| crystal | symmetry | case | functional | remark | computed band-gap energy [eV] |
|---|---|---|---|---|---|
| Mg6As2BiSb | Fmm2 | - | PBE | doubtful: the gap is so narrow that the bands may be crossed or inverted | 0.06 |
| Ba₂TiSnO₆ | No. 123 | at p = 12 GPa | PBE0 | - | 4.18 |